We ran r2SCAN meta-GGA on Mg2Co5SiB2 in P4/mbm and found that its electric field gradient V$_{zz}$ at B is 0.10 ×10²¹ V/m², its EFG asymmetry (B) is 0.02, its size of the B NMR quadrupolar coupling C$_{Q}$ is 0.094 MHz and its highest zero-field quadrupole resonance frequency of the B nuclei is 0.047 MHz.
We ran r2SCAN+rVV10 on Na$_{2}$Cd$_{2}$Se$_{2}$S in C2/m and found that its electric field gradient V$_{zz}$ at Se is -4.26 ×10²¹ V/m², its EFG asymmetry (Se) is 0.07, its electric field gradient V$_{zz}$ at S is 12.0 ×10²¹ V/m², its EFG asymmetry (S) is 0.05, its size of the S NMR quadrupolar coupling C$_{Q}$ is 20.1 MHz and its highest zero-field quadrupole resonance frequency of the S nuclei is 10.0 MHz.
We ran r2SCAN meta-GGA on Sc$_{2}$Fe$_{2}$Co$_{15}$ in R$\bar{3}$m and found that its electric field gradient V$_{zz}$ at Sc is 1.60 ×10²¹ V/m², its EFG asymmetry (Sc) is 0.00, its size of the Sc NMR quadrupolar coupling C$_{Q}$ is 8.51 MHz, its highest zero-field quadrupole resonance frequency of the Sc nuclei is 1.82 MHz, its electric field gradient V$_{zz}$ at Fe is 0.19 ×10²¹ V/m² and its EFG asymmetry (Fe) is 0.00.
When Hf2Ru5GaSi2 in P4/mbm is calculated with r2SCAN meta-GGA, the electric field gradient V$_{zz}$ at Hf is 11.4 ×10²¹ V/m², the EFG asymmetry (Hf) is 0.98, the size of the Hf NMR quadrupolar coupling C$_{Q}$ is 932 MHz, the highest zero-field quadrupole resonance frequency of the Hf nuclei is 179 MHz, the electric field gradient V$_{zz}$ at Ga is 3.56 ×10²¹ V/m² and the EFG asymmetry (Ga) is 0.00.
When Ca2Pt5Ge3 in Ibam is calculated with r2SCAN meta-GGA, the electric field gradient V$_{zz}$ at Ca is 2.61 ×10²¹ V/m², the EFG asymmetry (Ca) is 0.01, the size of the Ca NMR quadrupolar coupling C$_{Q}$ is 2.57 MHz and the highest zero-field quadrupole resonance frequency of the Ca nuclei is 0.552 MHz.
When Mg$_{2}$CoF$_{6}$ in R3 is calculated with r2SCAN+U, the electric field gradient V$_{zz}$ at Co is 9.54 ×10²¹ V/m², the EFG asymmetry (Co) is 0.00, the size of the Co NMR quadrupolar coupling C$_{Q}$ is 96.9 MHz and the highest zero-field quadrupole resonance frequency of the Co nuclei is 20.8 MHz.
When YMgPt$_{2}$Zn$_{2}$ in P$\bar{3}$m1 is calculated with r2SCAN meta-GGA, the electric field gradient V$_{zz}$ at Zn is 7.55 ×10²¹ V/m², the EFG asymmetry (Zn) is 0.00, the size of the Zn NMR quadrupolar coupling C$_{Q}$ is 22.3 MHz and the highest zero-field quadrupole resonance frequency of the Zn nuclei is 6.69 MHz.
When Ti4CSb in C2/c is calculated with r2SCAN meta-GGA, the electric field gradient V$_{zz}$ at C is -0.65 ×10²¹ V/m², the EFG asymmetry (C) is 0.61, the electric field gradient V$_{zz}$ at Sb is 7.14 ×10²¹ V/m², the EFG asymmetry (Sb) is 0.62, the size of the Sb NMR quadrupolar coupling C$_{Q}$ is 93.8 MHz and the highest zero-field quadrupole resonance frequency of the Sb nuclei is 26.4 MHz.
We ran r2SCAN+rVV10 on Na$_{3}$Sr$_{2}$EuBiP$_{2}$ in Amm2 and found that its electric field gradient V$_{zz}$ at P is -0.24 ×10²¹ V/m² and its EFG asymmetry (P) is 0.38.
We ran r2SCAN meta-GGA on SrRh$_{3}$BAs in Cmcm and found that its electric field gradient V$_{zz}$ at Sr is 3.66 ×10²¹ V/m², its EFG asymmetry (Sr) is 0.13, its size of the Sr NMR quadrupolar coupling C$_{Q}$ is 27.0 MHz, its highest zero-field quadrupole resonance frequency of the Sr nuclei is 4.50 MHz, its electric field gradient V$_{zz}$ at B is 0.33 ×10²¹ V/m² and its EFG asymmetry (B) is 0.38.
We ran r2SCAN+rVV10 on TiP$_{2}$S$_{8}$Cl$_{2}$ in P2$_{1}$/c and found that its electric field gradient V$_{zz}$ at Ti is 2.85 ×10²¹ V/m², its EFG asymmetry (Ti) is 0.66, its size of the Ti NMR quadrupolar coupling C$_{Q}$ is 17.0 MHz and its highest zero-field quadrupole resonance frequency of the Ti nuclei is 3.47 MHz.
When BaAg$_{6}$P$_{2}$ in P4/mmm is calculated with r2SCAN meta-GGA, the electric field gradient V$_{zz}$ at Ba is 0.68 ×10²¹ V/m², the EFG asymmetry (Ba) is 0.00, the size of the Ba NMR quadrupolar coupling C$_{Q}$ is 3.89 MHz, the highest zero-field quadrupole resonance frequency of the Ba nuclei is 1.94 MHz, the electric field gradient V$_{zz}$ at P is 7.27 ×10²¹ V/m² and the EFG asymmetry (P) is 0.00.
We ran r2SCAN meta-GGA on K$_{4}$V$_{2}$O$_{7}$ in C2/m and found that its electric field gradient V$_{zz}$ at V is 4.03 ×10²¹ V/m², its EFG asymmetry (V) is 0.31, its size of the V NMR quadrupolar coupling C$_{Q}$ is 5.06 MHz and its highest zero-field quadrupole resonance frequency of the V nuclei is 1.07 MHz.
When W$_{3}$RhB$_{3}$ in Cmcm is calculated with r2SCAN meta-GGA, the electric field gradient V$_{zz}$ at Rh is -1.67 ×10²¹ V/m² and the EFG asymmetry (Rh) is 0.86.
When Ca$_{3}$RhPd$_{2}$ in Cmmm is calculated with r2SCAN meta-GGA, the electric field gradient V$_{zz}$ at Rh is 0.93 ×10²¹ V/m² and the EFG asymmetry (Rh) is 0.55.
When La3Rh4In4 in Immm is calculated with r2SCAN meta-GGA, the electric field gradient V$_{zz}$ at In is -10.0 ×10²¹ V/m², the EFG asymmetry (In) is 0.27, the size of the In NMR quadrupolar coupling C$_{Q}$ is 187 MHz and the highest zero-field quadrupole resonance frequency of the In nuclei is 31.0 MHz.
When Rb$_{2}$AgAcBr$_{6}$ in P2$_{1}$/c is calculated with r2SCAN+rVV10, the electric field gradient V$_{zz}$ at Rb is -1.49 ×10²¹ V/m², the EFG asymmetry (Rb) is 0.07, the size of the Rb NMR quadrupolar coupling C$_{Q}$ is 4.81 MHz, the highest zero-field quadrupole resonance frequency of the Rb nuclei is 2.41 MHz, the electric field gradient V$_{zz}$ at Ag is 1.53 ×10²¹ V/m² and the EFG asymmetry (Ag) is 0.94.
We ran r2SCAN meta-GGA on Sr3Ag4Zn2 in C2/m and found that its electric field gradient V$_{zz}$ at Zn is 6.22 ×10²¹ V/m², its EFG asymmetry (Zn) is 0.01, its size of the Zn NMR quadrupolar coupling C$_{Q}$ is 18.4 MHz and its highest zero-field quadrupole resonance frequency of the Zn nuclei is 5.51 MHz.
When SrMgCuZn2 in Imm2 is calculated with r2SCAN meta-GGA, the electric field gradient V$_{zz}$ at Sr is 3.11 ×10²¹ V/m², the EFG asymmetry (Sr) is 0.28, the size of the Sr NMR quadrupolar coupling C$_{Q}$ is 22.9 MHz, the highest zero-field quadrupole resonance frequency of the Sr nuclei is 3.80 MHz, the electric field gradient V$_{zz}$ at Mg is -0.37 ×10²¹ V/m² and the EFG asymmetry (Mg) is 0.55.
We ran r2SCAN meta-GGA on CrCo4Al5 in P4/mmm and found that its electric field gradient V$_{zz}$ at Cr is 2.77 ×10²¹ V/m², its EFG asymmetry (Cr) is 0.00, its size of the Cr NMR quadrupolar coupling C$_{Q}$ is 10.0 MHz and its highest zero-field quadrupole resonance frequency of the Cr nuclei is 5.02 MHz.
When Sc$_{2}$TaRh$_{9}$ in P4/mmm is calculated with r2SCAN meta-GGA, the electric field gradient V$_{zz}$ at Sc is 0.27 ×10²¹ V/m², the EFG asymmetry (Sc) is 0.00, the size of the Sc NMR quadrupolar coupling C$_{Q}$ is 1.44 MHz, the highest zero-field quadrupole resonance frequency of the Sc nuclei is 0.309 MHz, the electric field gradient V$_{zz}$ at Ta is -1.37 ×10²¹ V/m² and the EFG asymmetry (Ta) is 0.00.
We ran r2SCAN meta-GGA on V$_{2}$Pd$_{9}$Cu in P4/mmm and found that its electric field gradient V$_{zz}$ at V is -0.82 ×10²¹ V/m², its EFG asymmetry (V) is 0.00, its size of the V NMR quadrupolar coupling C$_{Q}$ is 1.03 MHz, its highest zero-field quadrupole resonance frequency of the V nuclei is 0.220 MHz, its electric field gradient V$_{zz}$ at Cu is 0.78 ×10²¹ V/m² and its EFG asymmetry (Cu) is 0.00.
When BaAcTcN4 in P2_1/m is calculated with r2SCAN meta-GGA, the electric field gradient V$_{zz}$ at Tc is -4.90 ×10²¹ V/m², the EFG asymmetry (Tc) is 0.10, the size of the Tc NMR quadrupolar coupling C$_{Q}$ is 15.3 MHz and the highest zero-field quadrupole resonance frequency of the Tc nuclei is 2.54 MHz.
When C$_{16}$H$_{15}$ClN$_{2}$O$_{2}$S in P$\bar{1}$ is calculated with r2SCAN+rVV10, the electric field gradient V$_{zz}$ at S is 17.7 ×10²¹ V/m², the EFG asymmetry (S) is 0.77, the size of the S NMR quadrupolar coupling C$_{Q}$ is 29.7 MHz, the highest zero-field quadrupole resonance frequency of the S nuclei is 16.3 MHz, the electric field gradient V$_{zz}$ at Cl is 35.2 ×10²¹ V/m² and the EFG asymmetry (Cl) is 0.12.